DFT results

compound & symmetry & method & remark & result \\
\hline
La6Bi2AsSe3 & C2/m & r2SCAN+rVV10 & - & quadrupole coupling size (As) 10.0 MHz; highest NQR line (As) 5.05 MHz \\
rhombohedral Ba$_{3}$RhPt$_{6}$B$_{2}$ & R$\bar{3}$m & r²SCAN & - & plasma frequency 2.89 eV; rms Fermi velocity 3.77 ×10⁵ m/s; resistivity times mean free path 25.6 ×10⁻¹⁶ Ω m²; lowest plasma frequency 2.54 eV; highest plasma frequency 3.50 eV; resistivity times mean free path along best axis 17.5 ×10⁻¹⁶ Ω m² \\
CuTiTeO6 & C2/c & r²SCAN & - & hole mass (along [10−1]) 5.7 m_e; hole mass (at 29° from the normal to the bc plane) 12 m_e; hole mass (along b) 12 m_e \\
Zr2In9 & P-3m1 & r²SCAN & - & colour CIELAB (L*) 84; colour CIELAB (a*) -1; colour CIELAB (b*) 3; colour CIELAB (C*) 3 \\
Ca4N2S & Cmcm & r²SCAN & - & bulk modulus 72 GPa \\
ZrVB3 & Cmcm & r²SCAN & - & mean interband ε2 from 800 to 2500 nm 38 \\
rhombohedral Sc$_{3}$Rh$_{4}$Cu & R$\bar{3}$m & r²SCAN & - & electrons per atom (filled shells, Sc 3d) 1.8; band centre from the Fermi level (filled shells, Sc 3d) -2.55 eV; electrons per atom (filled shells, Rh 4d) 8.5; band centre from the Fermi level (filled shells, Rh 4d) -2.43 eV; electrons per atom (filled shells, Cu 3d) 9.7; band centre from the Fermi level (filled shells, Cu 3d) -2.27 eV \\
monoclinic Cs$_{6}$Ho$_{21}$S$_{34}$Cl & C2/m & r2SCAN+rVV10 & - & electron effective mass 0.61 electron masses \\
tetragonal Sr$_{2}$Pd$_{4}$ZnIn$_{3}$ & P$\bar{4}$m2 & r²SCAN & - & reflectance (450 nm) 47 %; reflectance (550 nm) 70 %; reflectance (633 nm) 71 %; reflectance (650 nm) 71 % \\
CsZn2PuBr8 & R-3 & r2SCAN+rVV10 & - & nearest neighbours (Zn–Br) 2.32 Å; nearest neighbours (Pu–Br) 2.88 Å; nearest neighbours (Cs–Br) 3.88 Å \\
Ru3AuAl4 & Pmmm & r²SCAN & - & resistivity times mean free path along worst axis 22.7 ×10⁻¹⁶ Ω m² \\
La6N3SeS2 & C2/m & r²SCAN & - & states at the Fermi level per eV per atom of its element (La 5d) 0.64; states at the Fermi level per eV per atom of its element (La 4f) 0.097; states at the Fermi level per eV per atom of its element (N 2p) 0.055; states at the Fermi level per eV per atom of its element (Se 4p) 0.068; states at the Fermi level per eV per atom of its element (S 3p) 0.064 \\
KY2NbO6 & C2/m & r²SCAN & - & electron effective mass 5.30 electron masses \\
monoclinic LiSr$_{6}$Ru$_{2}$O$_{12}$ & C2/m & r²SCAN & - & formation energy -2.40 eV per atom \\
thiogallate-type CdAl$_{2}$S$_{4}$ & - & r²SCAN & - & distance to the next valence band 0.04 eV \\
Y2FeGe2 & C2/m & r²SCAN & - & electrons per atom (filled shells, Ge 4p) 3.1; band centre from the Fermi level (filled shells, Ge 4p) -2.80 eV \\
monoclinic Fe$_{2}$RhPt$_{2}$ & C2/m & r²SCAN & - & plasma frequency 4.76 eV; rms Fermi velocity 4.59 ×10⁵ m/s; resistivity times mean free path 12.7 ×10⁻¹⁶ Ω m²; lowest plasma frequency 4.57 eV; highest plasma frequency 5.04 eV; resistivity times mean free path along best axis 11.7 ×10⁻¹⁶ Ω m² \\
tetragonal V$_{14}$MoRu & P4/mmm & r²SCAN & - & plasma frequency 6.11 eV; rms Fermi velocity 3.78 ×10⁵ m/s; resistivity times mean free path 5.37 ×10⁻¹⁶ Ω m²; lowest plasma frequency 6.10 eV; highest plasma frequency 6.13 eV; resistivity times mean free path along best axis 5.36 ×10⁻¹⁶ Ω m² \\
tetragonal RbTlSnBr$_{4}$ & I4mm & r2SCAN+rVV10 shifted to the HSE06 gap & - & refractive index at 589 nm (across c) 2.31; refractive index at 589 nm (along c) 2.25 \\
C14H28N2O6 & P-1 & r2SCAN+rVV10 & - & hole mass (at 3° from a) 2.1 m_e; hole mass (at 16° from [01−1]) 9.1 m_e \\
CoNi5 & P4/mmm & r²SCAN & - & field gradient Vzz (Co) -1.34 ×10²¹ V/m²; field gradient's asymmetry (Co) 0.00; quadrupole coupling size (Co) 13.6 MHz; highest NQR line (Co) 2.92 MHz \\
tetragonal Ba$_{2}$Ag$_{3}$In$_{5}$ & P$\bar{4}$m2 & r²SCAN & - & absorption of a small sphere in water (400 to 700 nm) 19 μm²/μm³; absorption of a small sphere in water (700 to 1350 nm) 5.2 μm²/μm³ \\
cubic Ta$_{3}$Al & Pm$\bar{3}$n & r²SCAN & - & interband ε2 (0.5 eV) 83; interband ε2 (0.75 eV) 44; interband ε2 (1 eV) 19; interband ε2 (1.25 eV) 25; interband ε2 (1.5 eV) 28; interband ε2 (2 eV) 29 \\
rhombohedral Rb$_{2}$BaMo$_{2}$O$_{8}$ & R$\bar{3}$m & r²SCAN & - & distance to the next valence band 0.02 eV \\
hexagonal Zr$_{6}$MnSn$_{2}$ & P$\bar{6}$2m & r²SCAN & - & elastic constant (C11) 180 GPa; elastic constant (C12) 72.9 GPa; elastic constant (C13) 82.1 GPa; elastic constant (C33) 109 GPa; elastic constant (C44) 69.5 GPa \\
monoclinic LaAc$_{2}$NpO$_{8}$ & P2/m & r²SCAN & - & distance to the next valence band 0.13 eV \\
orthorhombic Ba$_{3}$GaBi$_{3}$ & Cmce & r2SCAN+rVV10 & - & mean Bader basin volume (Ba) 31.7 Å³; mean Bader basin volume (Ga) 20.4 Å³; mean Bader basin volume (Bi) 55.0 Å³ \\
monoclinic TlNbCl$_{6}$ & C2/c & HSE & - & calculated least direct gap 3.17 eV; calculated band gap with spin-orbit coupling 3.13 eV; calculated least direct gap with spin-orbit coupling 3.13 eV \\
orthorhombic Mg$_{5}$NiAg$_{6}$ & Immm & r²SCAN & - & absorption of a small sphere in water (400 to 700 nm) 16 μm²/μm³; absorption of a small sphere in water (700 to 1350 nm) 2.7 μm²/μm³ \\
KIF6 & R-3 & r²SCAN & - & field gradient Vzz (K) 1.34 ×10²¹ V/m²; field gradient's asymmetry (K) 0.00; quadrupole coupling size (K) 1.96 MHz; highest NQR line (K) 0.979 MHz; field gradient Vzz (I) -0.02 ×10²¹ V/m²; field gradient's asymmetry (I) 0.00 \\
orthorhombic PrMn$_{2}$O$_{5}$ & Pbam & HSE & 4f levels left out & calculated least direct gap 3.15 eV \\
orthorhombic Zn$_{2}$BeWN$_{4}$ & Pmn2$_{1}$ & r2SCAN shifted to the HSE06 gap & - & refractive index at 589 nm (along a) 2.54; refractive index at 589 nm (along b) 2.58; refractive index at 589 nm (along c) 2.65 \\